First-principles data

the Si(GeH3)2(OH)-GeH3 + CH3C(O)OOH reaction in water (Si-Ge bond oxidation, cluster model of SiGe) (stepwise oxidation mechanism, 3 additional explicit waters, etchant concentration 1 mol/L) was studied in ωB97M-V/SMD//B3LYP-D4 (remark: this method missed its lab check; ωB97M-V's barriers for Ge and SiGe are far above those from measured etch rates), where its in vacuo electronic energy contribution to the free energy of activation at 25 °C equals 18.9 kJ mol⁻¹, its continuum solvation component of the Gibbs free energy barrier at 25 °C equals 4.5 kJ mol⁻¹, its zero-point vibrational energy (ZPVE) contribution to the Gibbs energy of activation at 25 °C equals 3.9 kJ mol⁻¹, its thermal enthalpy component of the free energy barrier at 25 °C equals -2.5 kJ mol⁻¹ and its entropic component of the activation free energy (−TΔS, 25 °C) equals 63.1 kJ mol⁻¹.

Within ωB97M-V/SMD//B3LYP-D4, aqueous-phase Si–N bond cleavage by H2O in the silicon nitride model cluster Si(OH)3-NH2 (alternative associative route rather than the lowest found, in neat water with 6 additional explicit waters) (remark: this method missed its lab check; ωB97M-V's Si-N barriers are far below those from measured etch rates) is found to have an effective activation Gibbs energy at 25 °C (maximum rise above the lowest preceding minimum, reactants included) of 53.4 kJ mol⁻¹.

An O atom (bonded to 2 Ga and 1 Zn; to 1 In, 2 Ga and 1 Zn without the defect; 2.09 Å from the defect) at interstitial H (charge +1; as a hydroxyl; nearest metals Zn at 2.4 Å, Zn at 2.5 Å, Ga at 2.6 Å, In at 2.8 Å and Zn at 2.8 Å) in amorphous InGaZnO4 (cooled at 270 K/ps) was studied in LAK on r2SCAN geometries (remark: such values missed their lab check; a learned potential made the glass; includes a lasting rearrangement of the glass), where its oxygen-17 quadrupolar coupling C_Q equals 3.42 MHz.

Within rev-vdW-DF2, the band of the N-H stretch of weakly hydrogen-bonded NH bonded to two Si (one mode per cell) at the reacting site before the step N-MoF5* + N2H4 → N-MoF4(NHNH2)* + HF (earlier: MoF6 binds at N-H and loses F as HF; one surface proton had also moved) on β-phase Si3N4 (0001) surface with areal densities of 6.0 NH2/nm² and 6.0 NH/nm² (1.5 nm² per periodic cell) (remark: not checked against measurements) is found to have an integrated IR absorption intensity per cell, polarised along the surface normal of 14 km/mol.

Within r2SCAN+rVV10, pseudomorphic Al on Ir(110) (2 monolayers) is found to have a work function, φ of 4.43 eV, a shortest bond from the contact layer to a substrate Ir atom of 2.58 Å, a Bader charge per atom in the first layer of 1.81 e and a magnitude of the topmost atomic layer's Hirshfeld magnetic moment per atom (spin only) of 0.00 Bohr magnetons.

Within ωB97M-V/C-PCM//B3LYP-D4, the H3PO4-induced splitting of the Si–N bond in a water-solvated silicon nitride cluster (SiF3-NH2) (3 additional explicit water molecules, 1 M etchant, associative mechanism) (remark: this method missed its lab check; no saddle was found, so a constrained structure stands in for it) is found to have a Gibbs energy of activation Δ‡G for TS1 measured from the isolated reactants (formation of the Si-O bond, 25 °C) of 32.8 kJ mol⁻¹.

Within r2SCAN+rVV10, the etch step (*Si)CF3 + HF(g) → *SiF + CHF3(g) (HF breaking the last C-Si back bond; once the site has reacted with 2 F2; C in place of the reacting Si atom) on Si(100)-(2×1):F with one F per dimer atom (A_cell = 1.18 nm²) (remark: not checked against measurements) is found to have an initial-state adsorption energy Ead (negative for binding) of -0.39 eV.

the aqueous cleavage of the Ge-O bond of GeF3-OSiH3 (a cluster model of SiGe's oxide) by H3PO4 (3 further explicit waters, etchant at 1 mol/L, associative path) was studied in r2SCAN-D4/SMD//B3LYP-D4 (remark: this method missed its lab check; in ωB97M-V/SMD it lies below a neighboring minimum, so is no barrier from that side), where its free energy of the H-transfer transition state TS3 relative to the isolated reactants at 25 °C equals -59.3 kJ mol⁻¹.

Within ωB97M-V//ωB97X-D3(BJ), gaseous CH3CH2OCH2CH2 (remark: not checked against measurements) is found to have an AIE (cation rearranges) of 5.73 eV.

Within transition-state theory on rev-vdW-DF2//r2SCAN+rVV10, the reaction RuCpEt(CO)2 → Ru(C5H5)(CO)2* + Et* (RuCpEt(CO)2 = dicarbonyl(cyclopentadienyl)(ethyl)ruthenium) on clean (111) surface of platinum (1.07 nm² slab cell, gas phase at 10 Pa) (remark: this method missed its lab check on sticking probabilities; a lower path may exist; its electronic state is in doubt; with estimated vibrations) is found to have a log10 of the site-normalised net rate (s⁻¹) at 150 °C, parallel reactions not considered of 1.9, a log10 of the site-normalised net rate (s⁻¹) at 250 °C, parallel reactions not considered of 3.8, a log10 of the site-normalised net rate (s⁻¹) at 350 °C, parallel reactions not considered of 4.1 and a log10 of the site-normalised net rate (s⁻¹) at 450 °C, parallel reactions not considered of 4.1.

Within transition-state theory on optB88-vdW//r2SCAN+rVV10, dicarbonyl(cyclopentadienyl)(ethyl)ruthenium adsorbed on a full inhibitor layer of acetylacetone (enol) (bound by Hacac → C5H7O2* + ½ H2; 2.5 per nm²), less one molecule per cell, on clean (0001) surface of ruthenium (1.57 nm² slab cell, gas phase at 10 Pa) (remark: not checked against measurements; it binds more strongly between the inhibitors; rates may be too high at low temperature; with estimated vibrations) is found to have a lg θeq for molecular adsorption at 250 °C, with no reactions considered of -5.3.

Within PBEsol on r2SCAN geometries, the model's only Al atom bonded to three O and two W in the amorphous Al2O3 in a stack of amorphous Al2O3 between W(110) electrodes with 6.2 more O per nm² (remark: atoms' shifts narrowly missed their lab check; one small model of the interface; the stack has a lower, rebuilt form; the shift's zero is unsure by a few tenths of an eV; the frozen core made Al's shifts 12% off in test molecules) is found to have an initial-state Al 2p binding-energy shift (relative to the mean line 3 to 5.5 Å from the metal in the amorphous Al2O3) of -0.48 eV.

Within transition-state theory on r2SCAN+rVV10, the reaction Si-CH3 + H2O → Si-OH + CH4 of one molecule with one Si-CH3 bond in hydrogenated amorphous silicon carbonitride (SiCN:H) with 39% H (modelled as Si36N22C28H54) (at one 1.85 Å bond picked for a low product, with the attacked Si bonded to 2 N and 2 C, and the leaving C to 3 H and 1 Si at angles of 108°, 110° and 114° to the bond) (remark: not checked against measurements; the glass is a bond-switching model; no tunnelling or back reaction) is found to have a log10 of the frequency factor in s⁻¹ at 25 °C, zero-point term included of 13.3, a log10 of the rate constant in s⁻¹ from the pre-reaction complex at 400 °C of -10.0, a log10 per-bond rate (s⁻¹, equilibrated with 1 bar of gas, 400 °C) of -13.7, a log10 of the frequency factor in s⁻¹ at 400 °C, zero-point term included of 12.2, a log10 of the rate constant in s⁻¹ from the pre-reaction complex at 900 °C of -0.9 and a log10 per-bond rate (s⁻¹, equilibrated with 1 bar of gas, 900 °C) of -5.6.

Within ωB97M-V//PBE0-D3(BJ), the gas-phase reaction AlMe2(iBu) → AlHMe2 + Me2C=CH2 (remark: this method missed its lab check) is found to have a ΔH‡ (298 K), one step of 105.2 kJ mol⁻¹, a one-step activation free energy at 298 K and 1 bar of 114 kJ mol⁻¹, a one-step activation free energy at 500 K and 1 bar of 117 kJ mol⁻¹ and a one-step activation free energy at 700 K and 1 bar of 120 kJ mol⁻¹.

Ag on Si's site in 4H-SiC (P63mc) (on the hexagonal site of Si, net spin 2 μB at charge +1 and 3 μB at charge 0) was studied in DFT-r2SCAN (remark: such energies were too low in their lab check), where its Eem for electron capture at q = +1 (vertical, if radiative) equals 2.32 eV and its vertical photoionization energy for hole emission from charge state +1 equals 0.29 eV.

Within r2SCAN+rVV10, the reaction Zr* + F* + HI(g) → ZrI* + HF(g) at a top Zr atom (originally bonded to 6 F) on (-111) face of β-ZrF4 (1.80 nm² slab cell) (remark: not checked against measurements) is found to have a reaction energy for uptake of the ligand of 0.40 eV.

the gas-phase dissociative ionization e⁻ + SiEt(NMe2)2 → Si(NMe2)2⁺ + C2H5 + 2 e⁻ was studied in B2GP-PLYP-D3(BJ)//ωB97X-D3(BJ) (remark: not checked against measurements), where its Eth (thermochemical, 0 K) equals 8.93 eV.

An N atom (in C6H18HfN3; bonded to 2 C and Hf) of the adsorbed product of the step Hf(NMe2)4 → Hf(NMe2)3* + NMe2* on pristine monoclinic HfO2(-111) (at a coverage of 0.76/nm²) was studied in r2SCAN on r2SCAN+rVV10 geometries (remark: the product may have lower forms), where its Bader atomic charge q(N) in the electronic ground state equals -1.30 e, its net Bader charge of the core-ionized nitrogen atom, core-hole charge included equals -1.20 e and its ΔN_Bader of the adsorbate (core-hole state minus ground state, overestimates charge transfer) equals 0.23.

An O atom (bonded to 1 In, 1 Ga and 2 Zn; to 1 In, 1 Ga and 1 Zn without the defect; 3.31 Å from the defect) at an O vacancy (charge +2; the missing O was bonded to 2 Ga and 1 Zn; nearest metals Ga at 2.1 Å, Zn at 2.4 Å, Zn at 3.1 Å, Ga at 3.2 Å and Zn at 3.5 Å) in amorphous In-Ga-Zn oxide (In:Ga:Zn = 1:1:2) was studied in DFT-r2SCAN (remark: not checked against measurements; a learned potential made the glass; without the cell's charged background, about 0.2 eV higher per unit of positive charge; with the core hole its sign may differ), where its O 1s binding energy shift in the initial-state approximation, relative to the O mean in the pristine film equals 0.13 eV and its initial-state ΔBE(O 1s) vs. the same atom without the defect equals 0.35 eV.

Within DFT-r2SCAN, amorphous indium zinc oxide (2:1 In:Zn) with one O replaced by N (charge +1, as N bonded to an O, with O bonded to Zn at 2.18 Å, Zn at 2.21 Å, In at 2.21 Å, and N bonded to In at 2.21 Å, In at 2.22 Å, In at 2.25 Å) (remark: a learned potential made the glass) is found to have an interatomic distance of the O–N bond of 1.549 Å, a highest harmonic frequency from a partial Hessian of the defect atoms only of 718 cm-1, a Bader charge of that O of -0.92 e and a Bader charge of that N of -0.88 e.

Ru_Ti in a-Ti42Si8N50 (site average) was studied in DFT-r2SCAN (remark: not checked against measurements; a learned potential made the glass), where its substitutional formation energy referenced to bulk Ru and bulk Ti equals 2.75 eV.

Within DFT-PBEsol, Co substituting for Si at the asymmetric 61.9° grain boundary (1 -5 5)/(-7 -1 1) (Σ17) in fluorite CoSi2 (minimum-energy configuration among those tested, 1.98 antisite atoms/nm²) (remark: not checked against measurements; may depend on the cell's size) is found to have a mean segregation energy E_seg per antisite atom referenced to a substitutional site in bulk CoSi2 (negative = favorable) of -1.88 eV.

the CH2CHC(C)O + O → CHCHC(C)O + OH reaction with all species adsorbed on Mo(321) was studied in rev-vdW-DF2 (remark: not checked against measurements), where its reaction energy with each species adsorbed separately equals 0.21 eV.

Within HSE06+rVV10 on r2SCAN+rVV10 geometries, one Bi atom on free-standing graphene with a divacancy whose 4 rim atoms are replaced by N (remark: not checked against measurements) is found to have a ΔE‡ for passage through the sheet, relative to the landing site of 3.88 eV.

gaseous C3H8 (name: propane) was studied in ωB97X-D3(BJ), where its zero-point vibrational energy equals 2.832 eV.

an isolated pair of neutral S and Cs atoms (lowest electronic state found, spin-unrestricted) was studied in scalar-relativistic r2SCAN, where its spin-squared expectation value ⟨S²⟩ at 0.6 Å equals 0.76, its spin-squared expectation value ⟨S²⟩ at 0.7 Å equals 3.76, its spin-squared expectation value ⟨S²⟩ at 0.8 Å equals 3.76, its spin-squared expectation value ⟨S²⟩ at 0.9 Å equals 3.76, its spin-squared expectation value ⟨S²⟩ at 1 Å equals 0.75 and its spin-squared expectation value ⟨S²⟩ at 1.1 Å equals 0.75.

Within DFT-HSE06, Ti substituting for Hf (TiHf) in HZO (HfZrO4) (Pc) (polar orthorhombic phase, Hf and Zr in alternate (001) planes, charge -1, spin 1/2, about C1 symmetry, nucleus: Ti with 7 O at 2.03 to 2.42 Å, part of the defect and with the most spin) (remark: transition-metal guests' couplings missed their lab check; much of the isotropic part may be the PAW potential's error; the orbital term is left out, and may be large) is found to have a principal value of A(⁴⁷Ti) with the smallest magnitude of 24.8 MHz, a ⁴⁷Ti principal hyperfine coupling constant (intermediate in magnitude) of 27.5 MHz, a ⁴⁷Ti hyperfine matrix eigenvalue with the largest absolute value of 80.6 MHz and a core-polarization contribution to the ⁴⁷Ti isotropic hyperfine coupling of 62.0 MHz.

Within LAK + Boltzmann transport with a constant mean free path, TiIrSi (Pnma) (r2SCAN structure, axes b < a < c) (remark: the same calculation in r2SCAN missed its lab check) is found to have an effective carrier density derived from the magnitude of the averaged Hall coefficient at 295 K of 11.8 ×10²² cm⁻³ and a μ_Hall/ℓ (T = 295 K, MFP ℓ in nm) of 0.295 cm²/(V s).

Within ωB97M-V/C-PCM//B3LYP-D4, Si–N bond cleavage in the silicon nitride cluster model Si(NH2)3-NHSiH3 by HF with H3PO4 in aqueous solution (extra explicit H2O: 3, etchant: 1 mol/L, preassociated, mechanism: associative) (remark: this method missed its lab check; probably overstates the barrier, as another protonated group would leave first; ωB97M-V's Si-N barriers are far below those from measured etch rates) is found to have a ΔG‡ at 25 °C (maximum rise in G from the reactants or any prior on- or off-path minimum) of 106.1 kJ mol⁻¹ and a log10 of the Eyring rate constant per bond (s⁻¹) at 25 °C and 1 M preassociated etchant of -5.8.

near-interfacial O_i defect in an a-SiO2/a-InGaZnO4 stack (z = 1.6 Å into a-SiO2 (z = 0 at interface 2), nearest bonded atoms 2 O at q = +2 and 2 Si at q = -2) was studied in DFT-r2SCAN (remark: one site in one model; shallow levels aren't counted; the defect moves or rebonds away from this site), where its stable charge state at the VBM of amorphous InGaZnO4 equals 0.00 e and its equilibrium defect charge in the n-type limit, EF = EC of amorphous InGaZnO4 equals -2 e.

Within ωB97X-D3(BJ), the transition state of the gas-phase silylation MoH2Cp2 + Si2H6 → MoH(SiH3)Cp2 + SiH4 (on the S = 0 spin surface) is found to have an imaginary frequency magnitude of 369 cm-1, an additional inter-reactant H–Si bond distance of 1.71 Å, a H–Si Mayer BO (additional inter-reactant bond) of 0.24 and a Hirshfeld charge of the first reactant fragment of 0.46 e.

Within DFT-r2SCAN, a Ga atom (bonded to 6 O; to 5 O without the defect; 3.82 Å from the defect) at an O vacancy holding one H (charge -1; as H on metal; the missing O was bonded to 2 Ga and 1 Zn; nearest metals Ga at 1.4 Å, Zn at 1.5 Å, Ga at 2.1 Å, Zn at 3.1 Å and Ga at 3.3 Å) in amorphous gallium zinc oxide with an atomic Ga:Zn ratio of 2:1 (remark: such values missed their lab check; a learned potential made the glass; metals trap two of the electrons, and in HSE06 such forms are almost never as stable as charge +1) is found to have a NQCC C_Q for Ga-71 of 12.8 MHz and an EFG tensor asymmetry of 0.53.